{"formula": "ScNbSe4", "sg": "P2/m", "xc": "PBE+D3(BJ)", "theoretical band-gap energy [eV]": 0.00}